Calculated properties

r2SCAN with HSE06 band edges gives an interstitial H atom in Ge(SeO3)2 (P21/c, No. 14) (under the most favorable growth conditions for the defect) a defect formation energy at mid-gap of 1.29 eV.

DFT-HSE06 gives a (010)-oriented surface of PdAu2F8 (P21/c, No. 14) (F-terminated, with Au beneath, from the bulk band edges) an electron affinity χ of 6.83 eV.